Computed values

Calculations on Ca2RuSnN in P4/mmm with r²SCAN yield a C$_{66}$ of 10.7 GPa.
With r2SCAN+rVV10, we obtain for Ce3Rb3Se8U in R-3m, No. 166 an average Bader charge of Rb of 0.80 e, an average Bader charge of Ce of 1.82 e, an average Bader charge of U of 2.00 e and an average Bader charge of Se of -1.23 e.
With r²SCAN, we obtain for SrTc2O8 in R-3 (at 300 K) a grain-interior phonon thermal conductivity parallel to a at 100 nm grain size of 1.4 W/mK, an intragrain lattice thermal conductivity along b for a grain size of 100 nm of 1.4 W/mK and a κ$_L$ ∥ c (within one 100 nm grain) of 1.2 W/mK.
Calculations on FeCoAl$_2$ in P4/mmm with r2SCAN+SOC yield a magnetic anisotropy constant K of -0.066 MJ/m³ and a magnetic anisotropy energy (MAE) of -0.0098 meV per magnetic atom.